{"formula": "fluorinated monoclinic HfO2(-111), with 18.3 F per nm²", "case": "reaction Hf* + F* + C2H6(g) → Hf(C2H5)* + HF(g) at a top Hf atom (originally bonded to already come out onto the surface, 6.3 Å from its site, and has 6 F), in a rebuilt form of the surface, 1.31 nm² cell", "xc": "HSE06-D3(BJ)//r2SCAN+rVV10", "remark": "not checked against measurements; the surface has many rebuilt forms, and lower ones may exist; the surface is metastable, as it has a lower form", "reaction energy of the ligand's uptake [eV]": 2.25}
{"formula": "β-ZrF4(100)", "case": "reaction ZrBr2* + F* + SiBr4(g) → ZrBr3* + SiFBr3(g) at a top Zr atom (originally bonded to 6 F), 1.54 nm² cell", "xc": "rev-vdW-DF2//r2SCAN+rVV10", "remark": "not checked against measurements; a state may be metastable", "reaction energy of the ligand's uptake [eV]": 0.18}
{"formula": "fluorinated alpha-Al₂O₃(0001), 15.3 F/nm²", "case": "reaction AlI* + F* + SiI4(g) → AlI2* + SiFI3(g) at a top Al atom (originally bonded to 3 O and 3 F), surface unit cell of 1.37 nm²", "xc": "HSE06-D3(BJ)//r2SCAN+rVV10", "remark": "not checked against measurements", "reaction energy of the ligand's uptake [eV]": 1.40}
{"formula": "fluorinated monoclinic HfO2(-111), with 18.3 F per nm²", "case": "reaction Hf(CO)* + CO(g) → Hf(CO)2* at a top Hf atom (originally bonded to already come out onto the surface, 6.3 Å from its site, and has 6 F), in a rebuilt form of the surface, 1.31 nm² cell", "xc": "r2SCAN+rVV10", "remark": "not checked against measurements; a state may be metastable; the surface has many rebuilt forms, and lower ones may exist; the surface is metastable, as it has a lower form", "reaction energy of the ligand's uptake [eV]": -0.53}
{"formula": "α-AlF₃ (011̄2) surface with one additional AlF₃ unit on it", "case": "reaction Al(HCOO)* + F* + HCOOH(g) → Al(HCOO)2* + HF(g) at the added Al atom (originally bonded to 5 F), surface unit cell of 1.92 nm²", "xc": "HSE06-D3(BJ)//r2SCAN+rVV10", "remark": "not checked against measurements; a state may be metastable", "reaction energy of the ligand's uptake [eV]": -0.83}
{"formula": "HfF₄(100) plus one HfF₄ unit", "case": "reaction Hf* + F* + CH4(g) → Hf(CH3)* + HF(g) at the added Hf atom (originally bonded to 6 F), surface unit cell of 1.52 nm²", "xc": "ωB97M-V//r2SCAN+rVV10", "remark": "not checked against measurements", "reaction energy of the ligand's uptake [eV]": 2.30}
{"formula": "fluorinated bixbyite In2O3(111), with 3.4 F per nm²", "case": "reaction In* + F* + CH3OH(g) → In(OCH3)* + HF(g) at a top In atom (originally bonded to 3 O and 3 F), 1.78 nm² cell", "xc": "rev-vdW-DF2//r2SCAN+rVV10", "remark": "not checked against measurements", "reaction energy of the ligand's uptake [eV]": -0.02}
{"formula": "(1̄11) surface of β-ZrF₄", "case": "reaction Zr(C2H5)* + F* + C2H6(g) → Zr(C2H5)2* + HF(g) at a top Zr atom (originally bonded to 6 F), surface unit cell of 1.80 nm²", "xc": "RPBE//r2SCAN+rVV10", "remark": "not checked against measurements", "reaction energy of the ligand's uptake [eV]": 3.05}